DFT results

HSE run on TaRh in P21/m, monoclinic (remark: doubtful: it includes the strain energy of another functional's geometry) finished: formation energy = -0.6 eV/atom
r²SCAN run on NbW2RuC4 in Cmm2, orthorhombic finished: electron-phonon coupling constant λ = 0.257, electrons' mean free path at 300 K = 8.576 nm
GGA-PBEsol run on Ba2MgIn3 in Cm, monoclinic, biaxial ε∥ = -1.5%, (001) plane finished: volume = 31 Å³/atom
PET-OMat-S (machine-learned potential) run on Ta3Nb2 in R-3m, rhombohedral finished: lowest optical phonon at the zone centre (negative if imaginary) = 94.08 cm⁻¹